Simulation summary

zinc-blende GeSi [F-43m] was studied in r2SCAN, where its hydrostatic pressure coefficient of the energy gap equals -17.9 meV/GPa, its calculated volume deformation potential of the band gap aV equals 1.51 eV, its calculated hydrostatic deformation potential of the lowest direct gap (dE/d ln V) equals -11.0 eV and its B equals 84.4 GPa.
Within r2SCAN, ScRhGa₅ [P4/mmm] is found to have a real part of the relative permittivity at 633 nm of 1.2 and an imaginary relative permittivity (2nk) at 633 nm of 24.